[DFT (PBEsol)] PbO (lead(II) oxide), 2D sheet, uniaxially strained in-plane by +3%, normal to a shortest lattice vector, remaining dimensions unchanged: energy relative to the unstrained cell = 2.717 meV/atom, uniaxial stress, positive in tension = 0.756 N/m
[PET-OMat-S (machine-learned potential)] NbTi3Ge4 (niobium titanium germanide) [Pmmm, orthorhombic], sheared by +1.5% between the [100] and [001] axes: energy relative to the unstrained cell = 1.598 meV/atom, shear stress = 2.100 GPa